When the band of the Si-Cl stretch of Cl bonded to Si (mixed with the motion of the slab's own bonds; 3 modes per cell) at the reacting site after the step SiH2Cl2(g) → SiH2Cl* + Cl* (at two bonded surface atoms (bare Si and bare Si)) on otherwise H-covered Si(110) (1.3 nm² cell) is calculated with DFT-PBEsol (remark: not checked against measurements; the product may have lower forms; rough, from few k-points), the infrared band strength per cell, summed over the two in-plane axes is 69 km/mol.
We ran rev-vdW-DF2 on the band of the bend of OH bonded to Si (mixed with the Si-O stretch of OH bonded to Si; one mode per cell) at the reacting site after the step O-H* + (O)2Hf(NEtMe)2* → (O)3Hf(NEtMe)* + HNEtMe (earlier: Hf(NEtMe)4 binds at O-H and loses NEtMe as HNEtMe, then the grafted group loses NEtMe as HNEtMe to another O-H) on amorphous SiO2 with 4.1 OH per nm² (1.5 nm² cell) (remark: not checked against measurements; one small patch, and a learned potential made the glass; the product may have lower forms) and found that its IR intensity per cell from the dynamic dipole normal to the surface is 30 km/mol.